{"formula": "gas-phase reaction SiCl3OH → SiCl2OH + Cl", "xc": "r2SCAN-D4//PBE0-D3(BJ)", "remark": "not checked against measurements", "298 K enthalpy of reaction [kJ/mol]": 454.4}
{"formula": "scission of surface-bound C2H6 to 2 surface CH3 on the silicon-terminated (112) facet of tetragonal MoSi2", "xc": "rev-vdW-DF2", "d(C–C) at the saddle point for the bond being cleaved [Å]": 2.22, "magnitude of the TS imaginary frequency with the slab atoms held fixed [cm-1]": 746, "transition-state net Bader charge of the adsorbate [e]": -0.22, "ZPE(TS) − ZPE(reactant state) [eV]": -0.13}
{"formula": "Cu2O(100) with 5.6 bridging OH per 100 Å² (model for the native oxide on copper)", "case": "reaction HfI4 → HfI3* + I* (with one of the surface's OH pulled off it and onto the Hf in the product's settled form), surface cell area 1.43 nm²", "xc": "HSE06-D3(BJ)//r2SCAN+rVV10", "remark": "r2SCAN+rVV10 missed its lab check on barriers; a lower path may exist; the saddle covers only part of the step", "energy of the transition state with respect to the separated reactants [eV]": -1.91}
{"formula": "L12 Al3Li(111) under a thin melt-quenched TiN layer", "case": "surface cell of 111 Å², layer of 43 atoms/nm², ensemble average over 2 samples", "xc": "LAK + Boltzmann transport", "remark": "the same calculation in r2SCAN missed its lab check on pure metals; a learned potential made the layer; so thin a layer can crystallize, which makes the result depend on the cell", "diffuse scattering fraction 1 - p (0 for specular scattering)": 0.891, "thickness-normalized surface resistivity contribution, Δρ·t per surface, thick film [μΩ cm nm]": 13.14}
{"formula": "bond scission in CHCHCHC* to give CHCHC* and CH* on NiSi(010) with a mixed Ni–Si termination (axis convention b < a < c)", "xc": "harmonic transition-state theory on rev-vdW-DF2", "remark": "this method missed its lab check on barriers; the surface itself rearranges", "log10 of the rate constant of the forward reaction in s⁻¹ at 200 °C": -5.1, "log10 of the rate constant of the forward reaction in s⁻¹ at 300 °C": -1.9, "log10 of the rate constant of the forward reaction in s⁻¹ at 400 °C": 0.4, "log10 of the reverse reaction rate per site in s⁻¹ at unit coverages and 300 °C": -1.8}
{"formula": "monoclinic (P21/c) HfO2 with Gd on 6.25% of the cation sites and compensating vacancies on 1.56% of the O sites", "case": "stress-free, one quasi-random Hf30Gd2O63 cell", "xc": "HSE06 on r2SCAN+rVV10 geometries", "remark": "not checked against measurements", "relative energy (polar Pca2_1 phase = 0) [meV per formula unit]": -59.4}
{"formula": "TiN(111) covered by a complete O layer continuing the N sublattice, with H on one third of the O atoms", "case": "reaction O-H* + Mo(NMe2)4 → O-Mo(NMe2)3* + HNMe2 (Mo(NMe2)4 = tetrakis(dimethylamido)molybdenum), surface cell area 0.93 nm²", "xc": "RPBE//r2SCAN+rVV10", "remark": "r2SCAN+rVV10 missed its lab check on barriers; a lower, reacted state exists; from a constrained structure, not a true saddle", "ΔE‡ (from the adsorbed state) [eV]": 0.80}
{"formula": "amorphous In-Ga-Zn oxide (In:Ga:Zn = 4:1:1)", "case": "O atom (bonded to 2 In and 2 Zn; 3.03 Å from the defect) at an O vacancy (charge 0; the missing O was bonded to 4 In; nearest metals In at 1.7 Å, In at 1.9 Å, In at 2.4 Å, In at 2.7 Å and In at 3.5 Å)", "xc": "LAK on r2SCAN geometries", "remark": "such values missed their lab check; a learned potential made the glass; the sign means little, as η is near 1", "¹⁷O quadrupolar coupling constant C_Q [MHz]": 3.53}
{"formula": "HfSiO4 in non-crystalline form", "case": "reaction Hf-O + HCl → Hf-Cl + H-O of one molecule with one Hf-O bond, at one 2.11 Å bond picked as typical, with the attacked Hf bonded to 6 O, and the leaving O to 1 Si and 2 Hf at angles of 92° and 135° to the bond, at the transition state", "xc": "r2SCAN+rVV10", "remark": "a learned potential made the glass; the attacked bond doesn't fully break", "Bader charge on the attacked Hf atom [e]": 2.68, "net Bader charge on the departing O [e]": -1.50, "Bader effective charge of the Cl atom originating from the molecule [e]": -0.33, "q_Bader(transferred H) [e]": 0.35}
{"formula": "the reaction Mo((CH3)3CN)2(N(CH3)2)2(g) + 2 BH3(g) → Mo(s) + 2 BH2N(CH3)2(g) + 8/3 CH3CHCH2(g) + 2 H2(g) + N2(g)", "xc": "optB88-vdW//rev-vdW-DF2", "remark": "this method missed its lab check, putting depositions too far uphill", "E_elec(products) − E_elec(reactants) [eV]": -0.70, "reaction free energy at 200 °C with each gas at 1 bar [eV]": -4.38, "reaction free energy at 300 °C with each gas at 1 bar [eV]": -5.07, "reaction free energy at 400 °C with each gas at 1 bar [eV]": -5.75}
{"formula": "gas-phase dissociative ionization e⁻ + YCl2(NEtMe) → YCl2⁺ + NEtMe + 2 e⁻", "xc": "ωB97M-V//ωB97X-D3(BJ)", "remark": "not checked against measurements", "thermochemical onset at 0 K [eV]": 10.36}
{"formula": "an isolated pair of neutral Re and Hg atoms", "case": "lowest electronic state found, head-on collision, by centre-of-mass energy", "xc": "scalar-relativistic PBE0", "remark": "not checked against measurements; lacks spin-orbit coupling, which matters here", "minimum internuclear distance at a collision energy of 1 eV [Å]": 2.375, "minimum internuclear distance at a collision energy of 3 eV [Å]": 2.144, "minimum internuclear distance at a collision energy of 10 eV [Å]": 1.859, "minimum internuclear distance at a collision energy of 30 eV [Å]": 1.577, "minimum internuclear distance at a collision energy of 100 eV [Å]": 1.272}
{"formula": "P on S's site beside a vacancy of S across the layer in free-standing monolayer 2H-MoS2", "xc": "DFT-HSE06", "remark": "not checked against measurements", "formation energy when neutral (from black P and α-S) [eV]": 4.75}
{"formula": "IrAl", "sg": "Pm-3m", "case": "freestanding 0.48-nm-diameter nanowire oriented along the [100] direction, wire stoichiometry Al2Ir2, 4 atoms in the 1D unit cell, temperature 300 K, axial current flow", "xc": "DFT-r2SCAN", "remark": "not checked against measurements; magnetic here, unlike the bulk, perhaps spuriously", "ballistic conductance [G₀]": 2.00, "ballistic conductance per unit cross-sectional area [×10¹⁵ S/m²]": 0.864, "per-area ballistic conductance ratio (G/A)/(G/A)_bulk": 2.68, "conductivity normalised by its bulk value at the same constant τ": 3.43, "percentage of ballistic conductance carried by majority-spin electrons [%]": 50}
{"formula": "isolated Ru atom on substrate-free 1H-MoSe2 single layer with two side-by-side through-thickness Se divacancies", "xc": "RPBE on r2SCAN+rVV10 geometries", "remark": "the same calculation in r2SCAN+rVV10 missed its lab check", "binding energy at the global-minimum site with respect to the free atom, positive if bound [eV]": 5.09, "penetration transition-state energy vs. free atom [eV]": -3.94, "ΔE at the most stable site, relative to an adatom on the defect-free sheet [eV]": -3.18, "energy of the penetration transition state referenced to the adatom on the pristine sheet [eV]": -2.04}
{"formula": "gas-phase dissociative ionization e⁻ + GaCpMe → GaCp⁺ + CH3 + 2 e⁻", "xc": "ωB97M-V//ωB97X-D3(BJ)", "remark": "not checked against measurements", "thermochemical onset at 0 K [eV]": 8.39}
{"formula": "elemental ruthenium (Ru)", "sg": "P6_3/mmc", "case": "substitutional Ti-Ti pair on Ru sites, 96-site cell, d_pair = 4.19 Å, site-to-site distance 4.27 Å, 3 host neighbors in common", "xc": "PBEsol on rescaled r2SCAN geometries", "remark": "the same calculation in r2SCAN missed its lab check on indium's pairs in Cu and Ag", "binding energy of the complex (positive if association is favoured) [eV]": -0.182}
{"formula": "substitutional N at the O site in a-InGaZnO with In:Ga:Zn = 3:1:2", "case": "charge +1, as N bonded to an O, with O bonded to Zn at 1.89 Å, Zn at 2.06 Å, and N bonded to Ga at 1.94 Å, Zn at 1.95 Å, In at 2.19 Å", "xc": "DFT-r2SCAN", "remark": "a learned potential made the glass", "d_O-N [Å]": 1.494, "highest harmonic wavenumber of the defect with the host atoms frozen [cm-1]": 828, "QTAIM charge of that O atom [e]": -0.88, "QTAIM charge of that N atom [e]": -0.84}
{"formula": "isolated neutral Mg–Y atom pair", "case": "lowest electronic state found, head-on collision, vs. center-of-mass energy", "xc": "scalar-relativistic CCSD(T)", "remark": "not checked against measurements", "minimum internuclear distance at a collision energy of 30 eV [Å]": 1.339, "minimum internuclear distance at a collision energy of 100 eV [Å]": 0.996, "minimum internuclear distance at a collision energy of 300 eV [Å]": 0.718, "minimum internuclear distance at a collision energy of 1000 eV [Å]": 0.4958, "minimum internuclear distance at a collision energy of 3000 eV [Å]": 0.3231}
{"formula": "monoclinic HfO2", "sg": "P21/c", "case": "Li on Hf's site, net spin 1 μB at charge -2 and 0 μB at charge -3", "xc": "HISS", "remark": "one charge is never the lowest (negative U); such values missed their lab check", "vertical PL energy, conduction band electron captured by the defect at q = -2 [eV]": 2.92, "vertical optical transition energy for electron ionization at q = -3 [eV]": 6.12}
{"formula": "bare Ge(100) in the p(2×2) buckled-dimer reconstruction", "case": "C atom (in CH3; bonded to 3 H, and to Ge of the surface) of reacted InMe3 (split into C2H6In (on Ge) and CH3 (on Ge)), surface concentration Γ = 0.78 nm⁻²", "xc": "r2SCAN on r2SCAN+rVV10 geometries", "remark": "other products may be lower", "atoms-in-molecules (AIM) charge on C in the ground state [e]": -0.34, "Q_Bader of C (final state, incl. core-hole charge) [e]": -1.20, "increase in the adsorbate's Bader electron population with the core hole (an overestimate of the charge transfer)": 0.40}
{"formula": "bare TiN(100) against amorphous SiO2 terminated by 4.1 OH per nm²", "case": "initial uptake of HfCl4 after the inhibitor butanethiol (100 Pa; a full layer wherever it stays), precursor partial pressure 10 Pa", "xc": "transition-state theory on rev-vdW-DF2//r2SCAN+rVV10 (no better than guessing on published processes)", "remark": "this method missed its lab check on sticking probabilities; first steps on ideal surfaces, not a film's selectivity; one patch of a glass that a learned potential made; the slab has a lower form; this approach missed its lab check on selectivity; uptake on TiN(100) is rough", "base-10 logarithm of the TiN(100)-to-SiO2 uptake rate ratio at 150 °C": -34.4, "base-10 logarithm of the TiN(100)-to-SiO2 uptake rate ratio at 250 °C": -28.4, "base-10 logarithm of the TiN(100)-to-SiO2 uptake rate ratio at 350 °C": -24.6}
{"formula": "Σ3 (11-1)/(-1-15)[1-10] ATGB in fcc Ir", "xc": "DFT-PBEsol", "remark": "not checked against measurements", "work of separation (W_sep) [J/m2]": 4.41}
{"formula": "transition state of the gas-phase abstraction Pt(acac)2 + H → Pt(CH3C(O)CHC(CH2)O)(acac) + H2", "case": "doublet path; acac: acetylacetonate", "xc": "ωB97X-D3(BJ)", "breaking carbon–hydrogen bond distance [Å]": 1.32, "MBO of the breaking C–H bond": 0.51, "hydrogen–hydrogen separation in the developing bond [Å]": 0.97, "Mayer bond order (MBO) of the H–H bond being formed": 0.48}